Formula, Symmetry, Case, Functional, Electrons' deformation potential [eV]
TaCuAg2Te4, P-42m, "temperature: 600, bands: hse06, carriers: electrons, doping: 19", "strained cells' levels (r²SCAN, without spin-orbit coupling)", 2.0
Ba3As2O8, R-3m, "temperature: 900, bands: hse06, carriers: electrons, doping: 19", "strained cells' levels (r²SCAN, without spin-orbit coupling)", 3.2